{"compound": "TaTe₄I", "space_group": "P-1, No. 2", "method": "rev-vdW-DF2", "density [g/cm³]": 7.02, "energy above competing phases [meV/atom]": -9}